Simulation summary

1. Mo(321) with adsorbed CH3C(CH3)NH: rev-vdW-DF2 (remark: this method missed its lab check) surface binding energy of the adsorbate, Eb (negative if bound) -2.37 eV, energy of formation from CH4(g), NH3(g) and H2(g) 0.76 eV
2. CH4 adsorbed on bare amorphous InGaZnO4, coverage 0.86 per nm², intact: ωB97M-V//r2SCAN+rVV10 (remark: not checked against measurements; one small patch, and a learned potential made the glass) adsorption energy, negative when adsorption is favourable -0.39 eV
3. NbCl5 adsorbate on the (101) surface of α-cristobalite SiO2 bearing 2.4 Me3SiO– and 2.4 OH groups per nm², undissociated, 0.61 molecules/nm²: RPBE-D3//r2SCAN+rVV10 (remark: not checked against measurements; distant slab atoms move, so it may depend on the cell's size; one of several forms of this termination) adsorption energy, negative when adsorption is favourable -0.43 eV
4. CoCp2 adsorbed on fluorinated α-Al2O3(0001), with 15.3 bridging F per nm², undissociated, 0.73 molecules/nm²: HSE06-D3//r2SCAN+rVV10 (remark: not checked against measurements) adsorption energy, negative when adsorption is favourable -0.50 eV
5. H2O adsorbed on the Co/Si-terminated CoSi2(110) surface: r2SCAN+rVV10//rev-vdW-DF2 (remark: the same calculation in rev-vdW-DF2 missed its lab check) surface binding energy of the adsorbate, Eb (negative if bound) -0.63 eV
6. SiCl4 adsorbed at the bare (10-10) facet of AlN, undissociated, 1.08 molecules/nm²: r2SCAN+rVV10 (remark: not checked against measurements; at best metastable, as a reacted form is lower in r2SCAN+rVV10) adsorption energy, negative when adsorption is favourable -0.75 eV
7. COS on an a-HfO2 surface with an OH density of 6.7 nm⁻², undissociated, 0.84 molecules/nm²: RPBE-D3//r2SCAN+rVV10 (remark: not checked against measurements; one small patch, and a learned potential made the glass) adsorption energy, negative when adsorption is favourable -0.45 eV
8. HNMe2 adsorbed on Si(110), with one H on each top Si atom, undissociated, 0.80 molecules/nm²: ωB97M-V//r2SCAN+rVV10 (remark: not checked against measurements) adsorption energy, negative when adsorption is favourable -0.39 eV